{"formula": "gas-phase ligand-exchange reaction CuI + SiCl4 → CuCl + SiCl3I", "xc": "ωB97X-D3(BJ)", "newly formed Cu–Cl bond distance in product 1 [Å]": 2.08, "Cu-Cl Mayer BO (bond formed, product 1)": 0.94, "Hirshfeld atomic charge of copper in product 1 [e]": 0.42, "interatomic distance R(Si-I) of the newly created bond in the second product [Å]": 2.39, "Mayer bond order of the new Si-I bond in the second product": 1.24, "net charge on Si in the second product from Hirshfeld population analysis [e]": 0.29}